| Formula | Space group | System | Theory | Remark | Result |
|---|---|---|---|---|---|
| bimolecular oxidative-addition reaction between RuCl2(CO)2(g) and NH3(g) producing RuH(NH2)Cl2(CO)2(g) | - | - | ωB97X-D3(BJ) | - | first reactant's Hirshfeld charge on ruthenium 0.47 e; length of the nitrogen–hydrogen bond that reacts in the second reactant 1.01 Å; Mayer bond index for the N-H bond that reacts in the second reactant 1.00; q_Hirshfeld(N) in reactant 2 -0.33 e |
| Ru–CH3C(CH)CHC(CH2)CH3 bond cleavage in adsorbed Ru(CH3C(CH)CHC(CH2)CH3) on Ru(10-15), with both fragments staying adsorbed | - | - | RPBE//rev-vdW-DF2 | the barrier may be far too high, as the path may not begin at the reactant's lowest pose | reaction barrier measured from the adsorbed reactant 1.47 eV |
| gaseous EtCpH | - | name: 1-ethylcyclopentadiene | binary-encounter-Bethe (BEB) theory on Hartree-Fock orbitals with an ωB97M-V threshold | - | maximum total ionisation cross section by electron impact 16.5 Å² |
| InGaZnO4 (amorphous, quench rate = 270 K/ps) | - | Ga atom (bonded to 4 O; 3.82 Å from the defect) at interstitial H (charge +1; as a hydroxyl; nearest metals Ga at 2.4 Å, Zn at 2.6 Å, Ga at 2.6 Å, In at 2.7 Å and In at 2.7 Å) | r²SCAN | such values missed their lab check; a learned potential made the glass | ⁷¹Ga NMR quadrupolar coupling parameter C_Q 15.5 MHz; electric field gradient asymmetry parameter 0.64 |
| (In, Ta)-codoped t-HfO2 (P42/nmc) with dopants on 3.12% and 3.12% of cation sites, respectively | - | unstressed, disorder represented by a single Hf30InTaO64 quasirandom cell | LDA | not checked against measurements; the cell is held, and may deform if free | ε∞ (mean) 5.24 |
| freestanding HfO2 membrane with (111) faces and 4 cation layers, derived from the polar oIII polymorph (Pca2_1) | - | polarization along c, 1 F⁻ adsorbed on the positive surface and 1 O replaced by F on the negative surface per 45 Å² cell | r2SCAN+rVV10 | not checked against measurements | d_1,2 (cation layers numbered from the P+ surface) 2.942 Å; d_2,3 (cation layers numbered from the P+ surface) 2.942 Å; d_3,4 (cation layers numbered from the P+ surface) 2.927 Å |
| amorphous Al2O3 with 7.2 OH per nm² | - | reaction O-H* + Ru(tmm)(CO)3 → O-Ru(CO)3(tmm·H)* (Ru(tmm)(CO)3 = tricarbonyl(trimethylenemethane)ruthenium) at a full inhibitor layer of acetic acid (bound by AcOH + OH* → C2H3O2* + H2O; 5.4 per nm²), 1.11 nm² cell, gas at 10 Pa | transition-state theory on optB88-vdW//r2SCAN+rVV10 | not checked against measurements; a surface atom is drawn up, over an unknown barrier; from a constrained structure, not a true saddle; one patch of a glass that a learned potential made; the reference layer relaxed to a lower form; the slab has a lower form; with estimated vibrations | log10 of the surface reaction rate constant relative to the adsorbed state, k in s⁻¹, T = 250 °C -25.1 |
| layered hexagonal (held flat) Ga0.75Sc0.25N with In on 8.33% of the cation sites | - | stress-free, one quasi-random Ga32Sc12In4N48 cell | r2SCAN+rVV10 | not checked against measurements | energy difference from the wurtzite phase, E − E_wurtzite 259.5 meV per formula unit |
| SiO2 on Si0.75Ge0.25(110) biaxially strained to the Si lattice constant | - | O atom (bonded to 2 Si at 1.62 to 1.69 Å with an angle of 126°; 3.2 Å from the defect's centre; 0.9 Å into the amorphous SiO2 from the interface) at a Si dangling bond (backed by two Si and one Ge) (charge -1; 0.6 Å into the Si0.75Ge0.25 from the interface) in a stack | HSE06 ΔSCF | atoms' shifts narrowly missed their lab check; one small model of the interface | XPS binding-energy shift of O 1s from the same atom's defect-free value -0.60 eV |
| amorphous In-Ga-Zn oxide (In:Ga:Zn = 1:1:2) | - | O atom (bonded to 2 Ga and 1 Zn; 2.69 Å from the defect) at interstitial H (charge -1; as a hydroxyl; nearest metals Ga at 2.4 Å, In at 2.6 Å, Zn at 2.9 Å, Ga at 3.1 Å and Ga at 3.3 Å) | r²SCAN | such values missed their lab check; a learned potential made the glass; metals trap two of the electrons, and in HSE06 such forms are almost never as stable as charge +1; includes a lasting rearrangement of the glass | C_Q (e²qQ/h) of ¹⁷O -4.79 MHz; electric field gradient asymmetry parameter 0.26 |
| wurtzite GaN | P63mc | vacancy of Ga next to interstitial H, net spin 1 μB at charge +1 and 2 μB at charge 0 | DD-r2SCAN | the spin is unsure; may be a broken-symmetry spin state; such values missed their lab check | reorganisation energy λ for q = +1, starting at the q = 0 equilibrium geometry 0.66 eV; dimensionless Huang–Rhys coupling constant S for the defect relaxing in charge state +1 from its charge 0 geometry 17; effective phonon frequency ħΩ for charge state +1 in the +1/0 configuration coordinate diagram 34 meV; reorganisation energy λ for q = 0, starting at the q = +1 equilibrium geometry 0.54 eV; dimensionless Huang–Rhys coupling constant S for the defect relaxing in charge state 0 from its charge +1 geometry 14; effective phonon frequency ħΩ for charge state 0 in the +1/0 configuration coordinate diagram 33 meV |
| gaseous GaMe2(OPh) | - | name: dimethyl(phenoxo)gallium | PBE0-D3(BJ)//ωB97X-D3(BJ) | not checked against measurements | vertical ionisation energy (VIE) 7.92 eV; IE_ad 7.41 eV; EA_ad 0.48 eV; E(neutral) − E(anion) at the anion's equilibrium geometry 1.52 eV |
| water attack facilitated by HF(aq) on the SiN_x model cluster Si(NHSiH3)2F-NHSiH3 with rupture of the Si–N bond | - | 3 added explicit waters, c(etchant) = 1 mol/L, along the associative path | LC-ωPBE-D3(BJ)/SMD//B3LYP-D4 | this method missed its lab check; the change with temperature is unreliable; ωB97M-V's Si-N barriers are far below those from measured etch rates | log10 of the pseudo-first-order Eyring rate constant per bond in s⁻¹ at 80 °C and 1 mol/L etchant 2.7 |
| aqueous conversion of [Cu(C3H10N2)(H2O)]⁺ (distorted trigonal planar, singlet, ligand bound by 2 amine N) to [Cu(C3H10N2)(H2O)2]⁺ (tetrahedral, singlet, ligand bound by 2 amine N) | - | balanced by liquid water; ligand, in any protonation state: 1,3-diaminopropane | ωB97M-V/SMD//B3LYP-D4 with no outer waters | not checked against measurements | standard Gibbs free energy change at 25 °C 8.0 kJ/mol |
| bare (110) face of tungsten | - | bis(ethylbenzene)molybdenum adsorbed on a full inhibitor layer of (dimethylamino)trimethylsilane (bound by SiMe3(NMe2) → SiC5H14N* + ½ H2; 2.0 per nm²), less one molecule per cell,, 1.48 nm² of surface per supercell | transition-state theory on optB88-vdW//r2SCAN+rVV10 | not checked against measurements; a structure isn't fully relaxed; with estimated vibrations | Ea(molecular desorption, 250 °C) in the Arrhenius rate law 2.27 eV; log10(k_des/s⁻¹) for molecular desorption at 150 °C -7.2; log10(k_des/s⁻¹) for molecular desorption at 250 °C -2.0; log10(k_des/s⁻¹) for molecular desorption at 350 °C 1.5 |
| process HF + Zr(OH)3(NHZrF3) → ZrF4 + Zr(OH)3(NH2) in the aqueous phase | - | 1 mol dm⁻³ in pure water, undissociated forms, no explicit solvent | PBE0-D3(BJ)/SMD//B3LYP-D4 | checked against only a few measurements; the continuum hydrates HF too weakly | reaction free energy at 25 °C -102.2 kJ/mol |
| decomposition of surface-bound CCHCHCHCO to surface-bound CCHCHCHC and O on Rh(111) already carrying 7.9 O adatoms per nm² | - | slab area 1.01 × 10⁻¹⁴ cm² per cell | r2SCAN+rVV10//rev-vdW-DF2 | not checked against measurements; the layer rearranges into a higher form than its reference, and a lower one may exist; the search may have missed a lower arrangement of the layer; the slab's lower magnetic state isn't used | energy of reaction with all species adsorbed separately 0.69 eV |
| bare Si(100) p(2×2) surface with tilted dimers | - | surface Si atom (bonded to 3 Si, and to O of the adsorbate; 0.4 Å below the adsorbate-free surface's top heavy atom) beside intact adsorbed SiMe3(OH), adsorption density 0.85 nm⁻² | r2SCAN on r2SCAN+rVV10 geometries | at best metastable, as a reacted form is lower | Bader charge on Si in the ground state 0.24 e; final-state Bader charge of Si, including the core-hole charge -0.50 e |
| As(OEt)3 adsorbed on α-cristobalite SiO2(101) with 4.9 single silanols per nm² | - | undissociated, 0.61 molecules/nm² | r2SCAN+rVV10 | this method missed its lab check | adsorption energy, defined as E(adsorbate/surface) − E(surface) − E(free adsorbate) -1.17 eV |
| CH3CH(CH3)OH adsorbed on Mo(110) | - | - | optB88-vdW//rev-vdW-DF2 | the same calculation in rev-vdW-DF2 missed its lab check | energy of adsorption (negative = exothermic) -1.08 eV; formation energy referenced to gas-phase CH4, H2O and H2 1.04 eV |
| gas-phase dissociation SeCl(NMe2) → Se(NMe2) + Cl | - | - | CCSD(T)//ωB97X-D3(BJ) | not checked against measurements | BDE at 0 K 2.55 eV |
| 6-atom Pt cluster on a free-standing MoS2 monolayer with 1/16 of the top-layer S atoms removed | - | lowest-energy structure found, unreacted with the surface | HSE06+D3(BJ)//r2SCAN+rVV10 | the same calculation in r2SCAN+rVV10 missed its lab check; each separated part has a vacancy of its own | average adatom–adatom binding energy per atom of the cluster, isolated-adatom reference (positive = attractive) -1.36 eV; fragmentation energy into adsorbed clusters of 4 and 2 atoms 0.20 eV |
| cubic hafnium(III) nitride | Fm-3m | Ti_{i} migration | r²SCAN | - | QTAIM charge of Ti in the ground-state configuration 0.99 e; local magnetic moment on Ti in the most stable configuration 0.0 μ_B; defect-induced volume change upon relaxation, lowest-energy state 22.4 Å^3; shortest Ti-N distance in the lowest-energy state 1.99 Å; shortest Ti-Hf distance in the lowest-energy state 2.13 Å |
| oxygen vacancy with incorporated hydrogen near the interface between amorphous HfO2 and the amorphous InGaZnO4 beneath it | - | within non-crystalline HfO2, 1.9 Å from interface no. 1 | TASK | one site in one model; shallow levels aren't counted; the passivant doesn't stay bonded at the defect; includes a wider rearrangement of the stack | equilibrium charge state over the entire bandgap of amorphous InGaZnO4 3 e |